rev-vdW-DF2 run on solid Al(iPr-guan)2H, 4 formula units per primitive cell of the P21/c molecular crystal finished: average Al–N bond length = 1.990 Å, shortest intermolecular H···H distance = 2.11 Å, minimum intermolecular C–H distance = 2.77 Å, shortest intermolecular C···C distance = 3.51 Å, minimum intermolecular Al–C distance = 4.17 Å
rev-vdW-DF2 run on solid Al2(C6H12NO)2(Me)4 (C6H12NO has SMILES CC([O-])=NC(C)(C)C), molecular crystal, space group C2 finished: average Al–N bond length = 2.119 Å, average Al–O bond length = 1.986 Å, average Al–C bond length = 1.982 Å, shortest intermolecular C···C distance = 3.32 Å, shortest intermolecular H···H distance = 2.19 Å, minimum intermolecular C–H distance = 2.78 Å